AgAuZn2 (space group Fm-3m, No. 225) / r²SCAN + Boltzmann transport (remark: this method missed its lab check) / electron mean free path at 295 K, ρλ/ρ_ph: 13.1 nm / current-weighted electron mean free path at 295 K: 13.9 nm